Simulation summary

Ta2Cr (space group P4/nmm) was studied in PET-OMat-S (machine-learned potential), where its lowest optical phonon at the zone centre (negative if imaginary) equals 53.48 cm⁻¹.
ordered Mg0.8Zn0.2S (space group R3m) was studied in HSE06 hybrid DFT, where its calculated band gap equals 3.9 eV.
Within r2SCAN+D3(BJ), Ga3PSb2 (space group Imm2) (remark: doubtful: it includes the strain energy of another functional's geometry) is found to have an energy of formation of -0.3 eV/atom.
Within r2SCAN+D3(BJ)-ATM, intermetallic Ti5MoAu2 (space group P-4m2) is found to have a density of states within about 0.2 eV of the Fermi level of 0.742 states/eV per atom.
Th2N2ClF (space group R3m) was studied in DFT (PBEsol) (remark: doubtful: the cell and its end members may not have kept one structure), where its energy of mixing from ThNF and ThNCl in the R-3m structure equals 17.11 meV/atom.
shandite-type Rh3In2S2 was studied in r2SCAN+D3(BJ), where its volume equals 18 Å³/atom.
barium palladium germanide (Ba2PdGe) (space group Amm2) was studied in PET-MAD-S 1.6 (machine-learned potential), where its volume equals 32 Å³/atom.
Within PET-OMat-S (machine-learned potential), calcium indium gallium nitride (Ca2InGaN2) (space group P4mm) (P = 9 GPa) is found to have a lowest optical phonon at the zone centre (negative if imaginary) of 119.4 cm⁻¹.
intermetallic CaCu4Zn2 (space group I4/mmm) was studied in r2SCAN+SOC, where its energy of formation equals -0.1 eV/atom.
Within DD-r2SCANH, Ga3AlPAs3 (space group Pmm2) ([010] axis strained uniaxially by -0.75%) is found to have a calculated band gap of 1.9 eV.
BaPbI (space group R-3m) (+3% uniaxial strain along [11-20]) was studied in r2SCAN+D3(BJ) (remark: without LO-TO splitting), where its top optical phonon equals 118 cm-1.
Within HSE06 hybrid DFT, TaV3Zn2C2 (space group P3m1) is found to have a calculated band gap of 0.0 eV.